DFT results

* La4AlSnO (Cmcm): r2SCAN energy of formation -1.27 eV/atom
* La2Pd3Zn4Ga (P-4m2): r2SCAN energy of formation -0.63 eV/atom
* epidote (Ca2FeAl2Si3O12(OH)): r²SCAN+U energy of formation -3.02 eV/atom; vs observed: formation enthalpy -6458.4 kJ/mol (epidote, 298 K, derived from phase equilibrium experiments)
* SrCuAs2 (P4/nmm): r2SCAN energy of formation -0.67 eV/atom
* Ag4MgPd3O8 (C2/m): r2SCAN energy of formation -0.73 eV/atom
* SrYSi3 (Cmcm): r2SCAN energy of formation -0.51 eV/atom
* Zr4CSb2As (P-3m1): r2SCAN energy of formation -0.93 eV/atom
* Fe2VGe (Fm-3m): r2SCAN energy of formation -0.14 eV/atom
* ZnGa2Al3 (P-1): r2SCAN energy of formation 0.08 eV/atom
* La8Sb3Te4S (R-3m): r²SCAN+rVV10 energy of formation -1.81 eV/atom
* LiTlRuCl6 (P312): r²SCAN+rVV10 energy of formation -1.17 eV/atom
* Nb4ZnSi (P4/mcc): r2SCAN energy of formation -0.34 eV/atom
* La4PdAl12 (Im-3m): r2SCAN energy of formation -0.49 eV/atom
* MnSnO3 (C2/c): r²SCAN+U energy of formation -1.91 eV/atom
* RuP4 (C2/c): r2SCAN energy of formation -0.51 eV/atom
* Ti4InGe7 (I-4m2): r2SCAN energy of formation -0.36 eV/atom